Calculated properties

## BaRuTeO6 in P312
r2SCAN results
stiffness matrix element C11: 207 GPa
stiffness matrix element C12: 112 GPa
stiffness matrix element C13: 53.0 GPa
stiffness matrix element C33: 108 GPa
stiffness matrix element C44: 33.7 GPa
stiffness matrix element C15: -15.2 GPa